{"compound": "Zn diffusion along the (21-31) twin boundary in hcp Ru", "method": "RPBE", "remark": "the same calculation in r2SCAN missed its lab check", "segregation energy from its most stable site in bulk Ru (negative if bound) [eV]": -0.57}